DFT results

When a neutral aluminum antisite on the plutonium site in cubic Laves phase PuAl2 (24-atom cell) is calculated with B3PW91 (remark: doubtful: the moment doesn't fit the electron count, so bands are partly filled on this k-mesh), the calculated electronic gap between occupied and empty levels is 0.000 eV, the M_tot per cell is 5.5 μ_B and the highest spin moment of any atom is 5.392 μ_B.

When a gold substitutional on ruthenium (site 1 of 2) in PtRu2NiGe4 [Pm, monoclinic] (25% Au) is calculated with hybrid DFT (HSE06), the calculated electronic gap between occupied and empty levels is 0.000 eV.

We ran PET-MAD-S 1.6 (machine-learned potential) on a tellurium substitutional on boron in V3B2 [P4/mbm, tetragonal] (1 in 12) and found that its substitution energy is 5.20 eV.

We ran SG4 on Hf2Sb [Fmmm] and found that its DOS near E_F (about ±0.4 eV) is 0.649 states/eV per atom.

We ran r2SCAN+rVV10 on Y6LuGaO [F-43m, cubic] and found that its DOS near E_F (about ±0.4 eV) is 0.845 states/eV per atom.

When the (110) surface of Sr2SiO4 [P21/m] (7.7 Å film) is calculated with hybrid DFT (HSE06), the EA is 0.90 eV.

We ran DFT (r2SCAN) on a neutral magnesium monovacancy (site 1 of 4) in Ba3SrMg8 [P3m1, trigonal] (36-atom cell) and found that its average outward relaxation of the first-neighbor shell around the defect is 0.071 angstrom and its max. displacement of host atoms is 0.085 angstrom.

When a neutral sulfur self-interstitial in Mg2Pb5S7 [C2/m, monoclinic] (42-atom cell, from the pure elements) is calculated with hybrid DFT (HSE06) (remark: doubtful: it includes the strain energy of another functional's geometry), the defect formation energy is 1.63 eV.

When a titanium substitutional on strontium in strontium tungstate (SrWO4) [C2/c, monoclinic] (1 in 4) is calculated with vdW-DF-cx, the M_tot per cell is 2 μ_B and the highest spin moment of any atom is 1.198 μ_B.

We ran r2SCAN+rVV10 on Cd4Se3Te [Pm] and found that its calculated widest DOS gap near the Fermi level E_F is 0.811 eV and its calculated electronic gap between occupied and empty levels is 0.811 eV.

When PuZnGa [Imma, orthorhombic] is calculated with DFT (LDA) (remark: doubtful: it includes the strain energy of another functional's geometry), the mixing enthalpy with respect to Fd-3m PuZn2 and Fd-3m PuGa2 is -35.16 meV per atom.

In the lab, SbSI (phase not stated) shows an optical gap of 1.79 eV (indirect forbidden gap, powdered single crystals, diffuse reflectance). When antimony sulfide iodide (SbSI) [C2/m, monoclinic] is calculated with HSE06+D3(BJ), the calculated widest DOS gap near the Fermi level E_F is 1.974 eV and the calculated electronic gap between occupied and empty levels is 1.974 eV.